Simulation summary

CsGa3 (I-4m2) by DFT-r2SCAN => bulk modulus 36 GPa
UIBr2 (Cmcm) by r²SCAN+rVV10 => in-plane effective mass of holes 1.4 mₑ, effective hole mass for density of states calculations 4.3 mₑ, valence band effective density of states Nv at room temperature 2.2e+20 cm⁻³, valence-band separation Ev1 − Ev2 within the VBM spin channel 0.00 eV, magnitude of the VBM offset between spin channels 1.85 eV
RbMnPuSe3 (P21/m) by r²SCAN+rVV10 => formation energy per atom -1.5 eV atom⁻¹
YScRh (P-62m) by DFT-r2SCAN => bulk modulus 87 GPa